Calculated properties

We ran rev-vdW-DF2 on the (100) surface of FeTi2Si2 (space group P4/mbm) (12.0 Å film) and found that its net magnetic moment μ is 0.21 μB/atom. When DyRuAsO (space group P4/nmm, #129) is calculated with LDA+U, the net magnetic moment μ is 1.25 μB/atom.